At the r2SCAN+rVV10 level, CuHfSnS3 (Pmma) shows a repeat distance per layer in the bulk of 7.40 Å and a minimum interatomic separation between neighbouring layers of 3.41 Å.
At the r2SCAN+rVV10 level, TiCoTe4 (P2/m) shows a repeat distance per layer in the bulk of 6.37 Å and a minimum interatomic separation between neighbouring layers of 3.86 Å.
At the r2SCAN+rVV10 level, C8H18Cd2Cl4N2O6 (P2_1/c) shows a repeat distance per layer in the bulk of 8.07 Å and a minimum interatomic separation between neighbouring layers of 1.79 Å.
At the r2SCAN+rVV10 level, C8H5CuN2O2 (P2_1/c) shows a repeat distance per layer in the bulk of 6.82 Å and a minimum interatomic separation between neighbouring layers of 2.09 Å.
At the r2SCAN+rVV10 level, GeAsP (P1) shows a repeat distance per layer in the bulk of 5.26 Å and a minimum interatomic separation between neighbouring layers of 3.36 Å.
At the r2SCAN+rVV10 level, ZrGa2F6 (C2/m) shows a repeat distance per layer in the bulk of 5.80 Å and a minimum interatomic separation between neighbouring layers of 3.10 Å.
According to r2SCAN+rVV10, Ba6PtP (C2/m) has a repeat distance per layer in the bulk of 6.97 Å and a minimum interatomic separation between neighbouring layers of 4.80 Å.
According to r2SCAN+U+rVV10, V3SBr6Cl (Cm) has a repeat distance per layer in the bulk of 6.00 Å and a minimum interatomic separation between neighbouring layers of 3.70 Å.